DFT results

| compound | system | functional | remark | Fermi level, counted upwards from the conduction band minimum, at which the ion takes two electrons and parts into a neutral O vacancy and a distant ion (charge +1) [eV] |
|---|---|---|---|---|
| O-site Cl in amorphous Ga-Zn mixed oxide ([Ga]:[Zn] = 5:1) | on a threefold-coordinated O site with Ga neighbors at 1.83, 1.84 and 1.92 Å in the pristine host | HSE06 hybrid DFT | a learned potential made the glass; not checked against measurements; one site in one model | -0.64 |
| F on O's site in amorphous In-Ga-Zn oxide (In:Ga:Zn = 3:1:1) | at an O site originally bonded to Ga at 1.87 Å, In at 2.18 Å, In at 2.25 Å, In at 2.30 Å | DD-PBE0 | a learned potential made the glass; not checked against measurements; one site in one model | 0.46 |
| O-site F in amorphous Ga-Zn mixed oxide ([Ga]:[Zn] = 2:1) | on a threefold-coordinated O site with Ga neighbors at 1.87, 1.90 and 1.94 Å in the pristine host | DD-PBE0 | a learned potential made the glass; not checked against measurements; one site in one model | -0.51 |
| one Cl atom replacing one O atom in a-InGaZnO₄ at a reduced density of 5.24 g/cm³ | in place of an O atom that was bonded to two Zn (1.99, 2.00 Å) and two In (2.05, 2.16 Å) | DD-PBE0 | a learned potential made the glass; not checked against measurements; one site in one model; includes a lasting rearrangement of the glass | -0.24 |